First-principles data

Na3YBr6 (sodium yttrium bromide) (P21/c) by r2SCAN+rVV10 => shear modulus 10.2 GPa, Young's modulus 26.3 GPa, Poisson ratio 0.29, density 3.70 g/cm³, hydrostatic bulk modulus 20.9 GPa, universal anisotropy index 0.43
WO2F (Pc) by r2SCAN+U => elastic constant (C46) 1.7 GPa
Rb2IrBr2F4 (I4/mmm) by r2SCAN shifted to the HSE06 gap => refractive index at 589 nm (across c) 1.68, refractive index at 589 nm (along c) 1.97
TiCo2Sn2 (Pmmn) by r2SCAN => formation energy -0.21 eV/atom
Cu2AuGaSe4 (I-42m) by r2SCAN => field gradient Vzz (Cu) -0.55 ×10²¹ V/m², field gradient's asymmetry (Cu) 0.00, quadrupole coupling size (Cu) 2.93 MHz, highest NQR line (Cu) 1.47 MHz, field gradient Vzz (Ga) -1.38 ×10²¹ V/m², field gradient's asymmetry (Ga) 0.00
L12 TbTl3 by r2SCAN => states at the Fermi level per eV per atom of its element (Tb 5d) 0.68, states at the Fermi level per eV per atom of its element (Tl 6s) 0.071, states at the Fermi level per eV per atom of its element (Tl 6p) 0.30
thortveitite-type erbium disilicate by r2SCAN => mean electron effective mass 0.51 m_e
AgHf2TeO8 (Cmmm) by r2SCAN => largest spin moment within a sphere 0.44 μB
Ca2MgBi2 (Ibam) by r2SCAN+rVV10 => quadrupole coupling size (Mg) 2.57 MHz, highest NQR line (Mg) 0.713 MHz, field gradient Vzz (Bi) 19.5 ×10²¹ V/m², field gradient's asymmetry (Bi) 0.53, quadrupole coupling size (Bi) 199 MHz, highest NQR line (Bi) 32.3 MHz
HgZnSe2 (Pna21) by r2SCAN+rVV10 => mean Bader basin volume (Hg) 26.3 Å³, mean Bader basin volume (Zn) 14.7 Å³, mean Bader basin volume (Se) 30.4 Å³
C14H14Cu2I2N4 (P-1) by r2SCAN+rVV10 => electrons per atom (filled shells, Cu 3d) 9.7, band centre from the valence band top (filled shells, Cu 3d) -1.03 eV, electrons per atom (filled shells, C 2p) 2.6, band centre from the valence band top (filled shells, C 2p) -6.28 eV, electrons per atom (filled shells, N 2p) 3.4, band centre from the valence band top (filled shells, N 2p) -5.81 eV
NiPt2B (Pnma) by r2SCAN => volume 12.2 Å³/atom